Simulation summary

* orthorhombic Cs<sub>4</sub>Cd<sub>2</sub>SnSi (space group #38), constrained to the Cs<sub>4</sub>Zn<sub>2</sub>SnSi lattice: HSE06 calculated bandgap 0.7 eV